First-principles data

| Compound | Case | Method | Remark | In 3d5/2 binding energy (referenced to the vacuum level of the adsorbate-free surface, calibrated to one measured line) [eV] |
|---|---|---|---|---|
| bixbyite-phase In<sub>2</sub>O<sub>3</sub>(111) after hydroxylation, with 3.4 OH/nm² in bridging positions | surface In atom (bonded to 5 O; 1.5 Å below the adsorbate-free surface's top heavy atom) beside the adsorbed product of the step O-InMe2* + H2O2 → O-InMe(OMe)* + H2O (earlier: InMe3 binds at O-H and loses Me as CH4), surface coverage 0.56 nm⁻² | r2SCAN ΔSCF on r2SCAN+rVV10 geometries | its lab check passed, but had no case like this; its calibration, in a metal, may not carry over; the product may have lower forms | 448.75 |